Simulation summary

Task: estimate the r2SCANh result for CaBiTaO₅ (P2₁/c) (remark: without LO-TO splitting).
Answer: highest-frequency Γ mode without LO–TO splitting 865 1/cm

Task: estimate the r2SCAN+rVV10 result for sulvanite-type Cu3TaSe4 (P-43m) (remark: without LO-TO splitting).
Answer: highest-frequency Γ mode without LO–TO splitting 281 1/cm

Task: estimate the r2SCANh result for SrW₂O₆ (C2/m) (remark: without LO-TO splitting).
Answer: highest-frequency Γ mode without LO–TO splitting 794 1/cm

Task: estimate the r2SCAN result for Ca₂Hf₃O₈ (C2/m) (remark: without LO-TO splitting).
Answer: highest-frequency Γ mode without LO–TO splitting 660 1/cm

Q: What does r2SCAN+D4 give for GaSe₂ (P-1) (remark: without LO-TO splitting)?
A: The highest-frequency Γ mode without LO–TO splitting is 315 1/cm.

Task: estimate the r2SCAN+rVV10 result for CsSbAsS₄ (P-1) (remark: without LO-TO splitting).
Answer: highest-frequency Γ mode without LO–TO splitting 465 1/cm

Q: What does r2SCAN give for NbSbO₅ (Cc) (remark: without LO-TO splitting)?
A: The highest-frequency Γ mode without LO–TO splitting is 970 1/cm.

Task: estimate the r2SCAN result for β-lithium gallate (remark: without LO-TO splitting).
Answer: highest-frequency Γ mode without LO–TO splitting 715 1/cm